First-principles data

1. Si(100)-(2×1), with one OH and one H on each dimer, and every OH on the same side of the row versus amorphous HfO2 with 6.7 OH per nm², initial uptake of MoO2Cl2 after the inhibitor butanethiol (100 Pa; a full layer wherever it stays), precursor at 10 Pa: transition-state theory on optB88-vdW//r2SCAN+rVV10 (no better than guessing on published processes) (remark: r2SCAN+rVV10 missed its lab check on sticking probabilities; first steps on ideal surfaces, not a film's selectivity; one patch of a glass that a learned potential made; the limits are for a further step that takes 1 s or no time; this approach missed its lab check on selectivity) lower limit of log10 of the uptake rate on hydroxylated Si over that on HfO2 (250 °C) -2.4, upper limit of log10 of the uptake rate on hydroxylated Si over that on HfO2 (250 °C) 0.7